Calculated properties

Q: What does hybrid DFT (HSE06) give for CsLiCu2Br4 [I222]?
A: The atomic volume is 34.1 A^3/atom.

Task: estimate the DFT-PBEsol result for the (100) surface of Ag4Cu [C2/m] (9.4 Å film).
Answer: surface formation energy 1.26 J/m^2

Q: What does DFT-PBEsol give for the (001) surface of Pt2Pd8Sn [C2/m] (11.9 Å thick layer)?
A: The surface formation energy is 2.23 J/m^2.

Task: estimate the SCAN+rVV10 result for the Pb_In defect in AgInPtO4 [Imma] (1 of 4 replaced) (remark: doubtful: the moment doesn't fit the electron count, so bands are partly filled on this k-mesh).
Answer: M_tot per cell 0.667 Bohr magnetons and highest spin magnetic moment among all atomic sites 0.094 Bohr magnetons

Q: What does DFT (r2SCAN) give for the neutral N_i defect in Ta8Mo [I4/mmm] (27-atom supercell)?
A: The largest host-atom relaxation distance is 0.364 Å.

Q: What does DFT (r2SCAN) give for the (10-10) surface of Sr2Ni3 [P-3m1] (14.0 Å thick layer)?
A: The average nearest-neighbor distance ⟨dNN⟩ is 2.506 Å, the slab thickness between the outermost nuclei is 12.80 Å and the shortest nearest-neighbor distance is 2.340 Å.

Q: What does PBEsol+U give for the Fe_Si defect in chalcopyrite magnesium silicon arsenide (1 of 8 replaced)?
A: The M_tot per cell is 4 Bohr magnetons and the highest spin magnetic moment among all atomic sites is 3.551 Bohr magnetons.

Task: estimate the DFT-PBEsol result for the P_Te defect (8-fold site) in Ni6GeTe2 [I4mm] (1 of 8 replaced).
Answer: electronic density of states near the Fermi level (within about 0.4 eV) 0.609 states/eV per atom

Q: What does MACE-MPA-0 (machine-learned potential) give for Zr2CoNiBi2 [P-4m2]?
A: The atomic volume is 20.2 A^3/atom.

Q: What does DFT (LDA) give for the (010) surface of ordered Hg0.4Zn0.6Te [Cm] (6.6 Å thick layer)?
A: The E_vac − E_CBM is 3.94 eV.

Q: What does hybrid DFT (HSE06) give for the Zr_Y defect (next to 3 As, 2 Bi and 1 Se) in Y4BiAs2Se [P2/m] (1 of 16 replaced)?
A: The ΔE_sub is 1.51 eV.

Q: What does DFT (r2SCAN) give for the (100) surface of Ag2H2F5 [Immm] (7.1 Å film)?
A: The theoretical VBM–CBM gap is 0.58 eV.

Task: estimate the PET-OMAD-S (machine-learned potential) result for the (11-20) surface of CaPdCuGa [R3m] (8.6 Å thick layer).
Answer: surface formation energy 1.08 J/m^2

Task: estimate the DFT (r2SCAN) result for Se substituting for O (site 3 of 5) in BaTiO3 [C2221] (1 in 18) (remark: doubtful).
Answer: ΔE_sub 4.61 eV

Q: What does DFT-PBEsol give for Bi4P3Se [Pm] (remark: doubtful)?
A: The length of lattice vector a is 7.237 Å and the c lattice constant is 7.391 Å.

Q: What does DFT (r2SCAN) give for the neutral Sr_In defect (site 3 of 4) in SrMg2In9 [P4/mmm] (24-atom supercell, referenced to the pure elements)?
A: The E_form is -0.57 eV.

Q: What does PBEsol+DMFT give for the (100) surface of TiSi [Cmmm] (5.4 Å film)?
A: The maximum long-time d-shell magnetic moment in the paramagnetic phase is 0.317 Bohr magnetons, the largest instantaneous d-shell moment m_inst is 1.670 Bohr magnetons and the effective mass enhancement is 1.272.

Task: estimate the WC result for a (110) film of OsAl (about 11 Å thick, with Ru for the outermost Os).
Answer: electronic density of states near the Fermi level (within about 0.2 eV) 0.889 states/eV per atom

Task: estimate the hybrid DFT (HSE06) result for the (010) surface of Pt5AgZn6 [Cmmm] (12.0 Å thick layer).
Answer: electronic density of states near the Fermi level (within about 0.2 eV) 0.263 states/eV per atom

Task: estimate the DFT (r2SCAN) result for the (100) surface of ScZr2Au6 [C2/m] (8.6 Å thick layer).
Answer: surface formation energy 1.82 J/m^2

Task: estimate the DFT-PBEsol result for Y4N2Te3 [C2/m].
Answer: harmonic average of the effective mass of holes over crystal directions 0.257 mₑ

Q: What does DFT-PBEsol give for the Ga_Al defect in chalcopyrite lithium aluminum ditelluride (1 of 16 replaced)?
A: The ΔE_sub is 0.35 eV.

Q: What does DFT (r2SCAN) give for Ti2MoRh [Fm-3m]?
A: The atomic volume is 15.0 A^3/atom.

Task: estimate the MS0 result for the B_C defect in strontium carbonate [Imm2] (1 of 8 replaced) (remark: doubtful: it includes the strain energy of another functional's geometry).
Answer: ΔE_sub -0.93 eV

Q: What does DFT (r2SCAN) give for the (001) surface of HfZr2C3 [I4/mmm] (13.9 Å thick layer)?
A: The theoretical VBM–CBM gap is 0.00 eV.

Task: estimate the DFT (r2SCAN) result for the Mo_Zr defect (site 1 of 4) in ordered Zr0.625Ti0.375N [Cmm2] (1 of 10 replaced).
Answer: length of lattice vector a 6.273 Å, lattice parameter b 8.913 Å, c lattice constant 6.309 Å, mean distance between the dopant and its 6 nearest neighbours 2.228 Å and relative change in volume per atom -1.253 %

Q: What does DFT-PBEsol give for NiTe5 [P2/m]?
A: The atomic volume is 26.9 A^3/atom.

Q: What does hybrid DFT (HSE06) give for Cs3TlK4S4 [Pm] (remark: doubtful: it includes the strain energy of another functional's geometry)?
A: The E_mix (ref. CsKS and TlKS, both Pnma) is 21.04 meV per atom.

Task: estimate the hybrid DFT (HSE06) result for the S_O defect (site 2 of 4) in ferric niobate [C2/m] (1 of 24 replaced) (remark: not the ground state; doubtful: two programs disagree under PBEsol).
Answer: ΔE_sub 3.67 eV

Task: estimate the hybrid DFT (HSE06) result for the (100) surface of HfZr2N [Cmc21] (8.0 Å thick layer).
Answer: electronic density of states near the Fermi level (within about 0.2 eV) 0.522 states/eV per atom

Q: What does PBEsol+D3(BJ) give for the (11-20) surface of BaGaAl [P-6m2] (4.4 Å thick layer) (remark: doubtful)?
A: The electronic density of states near the Fermi level (within about 0.2 eV) is 0.552 states/eV per atom.

Q: What does r²SCAN+rVV10 give for the neutral Se_Te defect (site 1 of 2) in ordered NbS0.5Se0.5Te [P3m1] (24-atom supercell, referenced to the pure elements) (remark: doubtful: it includes the strain energy of another functional's geometry)?
A: The E_form is -0.87 eV.